DFT results

Crystal & Space group & System & Method & Remark & Result \\
\hline
HfN & Fm-3m & Mn on Hf's site at the coherent twin boundary through the cations on (111) & RPBE on r²SCAN geometries & not checked against measurements & segregation energy at the site closest to the fault plane (negative = bound) 0.404 eV; E_seg at the most stable site near the fault, negative for binding 0.046 eV \\
cubic aluminum arsenide & F-43m & Ge substituting for As at an intrinsic stacking fault (ISF) on (111), q = -1 & PBEsol on r²SCAN geometries & not checked against measurements & dopant segregation energy at the site closest to the fault plane, taken from the side of the polar fault with the lower dopant energy, negative values meaning segregation is favored 0.019 eV; minimum segregation energy over sites near the planar fault, for the side of the polar fault on which the defect has the lower energy, negative if bound to the fault -0.002 eV \\
cubic silver & Fm-3m & S substituting for Ag at an intrinsic stacking fault (ISF) on (111) & r²SCAN (VASP) & not checked against measurements & segregation energy at the site closest to the fault plane (negative = bound) -0.057 eV \\
cubic indium phosphide & F-43m & Ge_In at the (111) CTB, ortho-twin, in the +1 charge state & r²SCAN (VASP) & not checked against measurements; uncertain by about 0.005 eV from the potential step across the fault & dopant segregation energy at the site closest to the fault plane, taken from the side of the polar fault with the lower dopant energy, negative values meaning segregation is favored 0.030 eV; minimum segregation energy over sites near the planar fault, for the side of the polar fault on which the defect has the lower energy, negative if bound to the fault -0.004 eV \\
cubic silicon carbide & F-43m & In_Si at the ESF on the (111) plane, q = -1 & r2SCAN & not checked against measurements & dopant segregation energy at the site closest to the fault plane, taken from the side of the polar fault with the lower dopant energy, negative values meaning segregation is favored 0.067 eV; minimum segregation energy over sites near the planar fault, for the side of the polar fault on which the defect has the lower energy, negative if bound to the fault -0.031 eV \\
hexagonal silicon & P6₃/mmc & Sc_Si at the (0001) I3 (T2) stacking fault, q = -1 & PBEsol on rescaled r²SCAN geometries (VASP) & not checked against measurements; a lower structure may be missing & segregation energy at the site closest to the fault plane (negative = bound) 0.120 eV; E_seg at the most stable site near the fault, negative for binding -0.202 eV \\
hexagonal zinc oxide & P6₃mc & calcium on a zinc site at an I1-type (0001) stacking fault, q = 0 & r2SCAN & not checked against measurements & segregation energy at the site closest to the fault plane (negative = bound) -0.017 eV; change in fault energy per 1% of sites, estimated for a dilute random solid solution 1.3 mJ/m² \\
one oxygen atom incorporated on the cobalt sublattice of CoSi at 0.1 Å below the Co/Si-terminated (100) face & - & O displaced from the lattice site after relaxation & BEEF-vdW on rescaled rev-vdW-DF2 geometries & the same calculation in rev-vdW-DF2 missed its lab check on pure metals & segregation energy E_seg with respect to the same type of site at a depth of 4.3 Å (negative if this site is favoured) -3.24 eV \\
tetragonal molybdenum disilicide & I4/mmm & Nb substituting for Mo at the (110) stacking fault, one half-crystal displaced by 1/4[1-11] relative to the other & RPBE on r²SCAN geometries & not checked against measurements & segregation energy at the site closest to the fault plane (negative = bound) -0.003 eV; E_seg at the most stable site near the fault, negative for binding -0.085 eV \\
GaP & F-43m & Tl on Ga's site at the intrinsic stacking fault on (111), charge 0 & r²SCAN (VASP) & not checked against measurements & segregation energy at the site closest to the fault plane (negative = bound) -0.043 eV \\
hexagonal zirconium & P6₃/mmc & selenium on a zirconium site at an I2-type (0001) stacking fault & r2SCAN & not checked against measurements & segregation energy at the site closest to the fault plane (negative = bound) -0.550 eV \\
TiN & Fm-3m & Mo on Ti's site at the coherent twin boundary through the cations on (111) & r2SCAN & not checked against measurements; the reference site may not be converged & segregation energy at the site closest to the fault plane (negative = bound) -0.491 eV; change in fault energy per 1% of sites, estimated for a dilute random solid solution -8.0 mJ/m² \\
Al_Si defect 3.1 Å beneath the Ni-terminated (100) surface of δ-Ni₂Si & - & c > a > b cell setting & rev-vdW-DF2 & this method missed its lab check on pure metals & segregation energy E_seg with respect to the same type of site at a depth of 3.5 Å (negative if this site is favoured) 0.09 eV \\
cubic aluminum & Fm-3m & Se substituting for Al at the unstable stacking fault for 1/6[11-2] slip on (111) & RPBE on r²SCAN geometries & not checked against measurements & segregation energy at the site closest to the fault plane (negative = bound) -0.192 eV \\
hexagonal indium nitride & P6₃mc & Tl_In at the (10-10) IDB* inversion domain boundary, q = 0 & r2SCAN & not checked against measurements & segregation energy at the site closest to the fault plane (negative = bound) -0.028 eV \\
cubic boron nitride & F-43m & Fe_B at the (111) CTB, ortho-twin, in the 0 charge state & HSE06 on r²SCAN geometries & not checked against measurements; the reference site may not be converged; the guest's magnetic state differs between sites; this method finds another magnetic state & segregation energy at the site closest to the fault plane (negative = bound) -0.332 eV; E_seg at the most stable site near the fault, negative for binding -0.413 eV \\
cubic tungsten & Im-3m & Ti substituting for W at the unstable stacking fault for 1/2[11-1] slip on (112) & r2SCAN & not checked against measurements & segregation energy at the site closest to the fault plane (negative = bound) 0.050 eV \\
cubic indium arsenide & F-43m & P_As at the (110) APB, with an in-plane translation away from the ideal structure, q = 0 & PBEsol on r²SCAN geometries & not checked against measurements & segregation energy at the site closest to the fault plane (negative = bound) 0.005 eV; E_seg at the most stable site near the fault, negative for binding -0.014 eV \\
cubic molybdenum & Im-3m & Hf_Mo at the (112) CTB & PBEsol on r²SCAN geometries & not checked against measurements & segregation energy at the site closest to the fault plane (negative = bound) -0.018 eV \\
one carbon atom incorporated on the tungsten sublattice of tetragonal WSi₂ at 3.1 Å below the silicon-terminated (112) face & - & C displaced from the lattice site after relaxation & r²SCAN+rVV10 on rescaled rev-vdW-DF2 geometries & the same calculation in rev-vdW-DF2 missed its lab check on pure metals; a host atom moved far off its site; metastable, as a structure with a displaced host atom lies lower; reference state: metastable, as a structure with a displaced host atom lies lower & segregation energy E_seg with respect to the same type of site at a depth of 5.1 Å (negative if this site is favoured) -1.01 eV \\
cubic aluminum antimonide & F-43m & S substituting for Sb at an intrinsic stacking fault (ISF) on (111), q = +1 & HSE06 on r²SCAN geometries (VASP) & not checked against measurements; uncertain by about 0.005 eV from the potential step across the fault & dopant segregation energy at the site closest to the fault plane, taken from the side of the polar fault with the lower dopant energy, negative values meaning segregation is favored 0.004 eV \\
cubic iridium & Fm-3m & Mg_Ir at the (111) CTB & RPBE on r²SCAN geometries & not checked against measurements & segregation energy at the site closest to the fault plane (negative = bound) -0.161 eV \\
hexagonal aluminum nitride & P6₃mc & thallium replacing aluminum at the prismatic stacking fault on the (11-20) plane, 1/2[1-101] translation, in the 0 charge state & PBEsol on r²SCAN geometries & not checked against measurements & segregation energy at the site closest to the fault plane (negative = bound) -0.424 eV \\
cubic copper & Fm-3m & Mo substituting for Cu at the unstable stacking fault for 1/6[11-2] slip on (111) & PBEsol on r²SCAN geometries & not checked against measurements & segregation energy at the site closest to the fault plane (negative = bound) -0.006 eV; E_seg at the most stable site near the fault, negative for binding -0.008 eV \\